1. a free-standing (001) film of 6 cation layers cut from tetragonal (P42/nmc) ZrO2, indexed on a 3.6 × 3.6 × 5.2 Å cell, with 2 NH3 taken up on each face per 26 Å² cell: r2SCAN+rVV10 (remark: not checked against measurements; the bare film is only metastable; it may have no barrier to the lower form; sensitive to the arrangement of H; only metastable) Δ(E_vac − E_VBM) relative to the bare film (bulk VBM, mean of the two faces) -3.62 eV